{"compound": "SiO2", "system": "(100) film, about 8 Å thick, with Se for the outermost O", "method": "HSE", "calculated energy band gap [eV]": 4.6}
{"compound": "monoclinic Y2O3", "method": "GGA-PBEsol", "calculated energy band gap [eV]": 4.0, "experiment": "Y2O3 (Ia-3): band gap = 5.6 eV (approximate)"}
{"compound": "HfTaSi", "space_group": "Fmmm, No. 69", "method": "DFT-LDA", "calculated energy band gap [eV]": 0.0}
{"compound": "(11-20) TiSiC2 surface", "space_group": "P3m1, No. 156", "system": "8.1 Å film", "method": "r²SCAN", "calculated energy band gap [eV]": 1.2}
{"compound": "LiAlO2", "space_group": "P41212", "system": "(001) surface, 9.4 Å film", "method": "HSE06@PBE", "calculated energy band gap [eV]": 5.5}
{"compound": "Ca2SrPBi", "system": "slab cut parallel to the (110) plane, about 9 Å thick (on the ordered crystal's own axes)", "method": "PBE+D3", "calculated energy band gap [eV]": 0.2}
{"compound": "(100) Cr3B4 surface", "space_group": "Immm, No. 71", "system": "7.3 Å film", "method": "DFT-LDA", "remark": "doubtful", "calculated energy band gap [eV]": 0.0, "experiment": "bulk Cr3B4 (Immm): band gap = 0 eV (metallic, no gap)"}
{"compound": "(11-20) Sc2Al surface", "space_group": "P63/mmc, No. 194", "system": "4.9 Å film", "method": "DFT-LDA", "calculated energy band gap [eV]": 0.0}
{"compound": "Li3Ga2AlO6", "space_group": "C2/m", "method": "PBE+D3(BJ)", "calculated energy band gap [eV]": 4.5}
{"compound": "(11-20) ordered In0.2Ga0.8P0.6As0.4 surface", "space_group": "R3m, No. 160", "system": "6.0 Å film", "method": "GGA-PBEsol", "calculated energy band gap [eV]": 0.3}
{"compound": "(100) In3PAsSb surface", "space_group": "Imm2, No. 44", "system": "4.3 Å film", "method": "DFT-LDA", "calculated energy band gap [eV]": 1.0}
{"compound": "Ga3As2Sb", "space_group": "Imm2", "method": "SCAN", "calculated energy band gap [eV]": 0.0}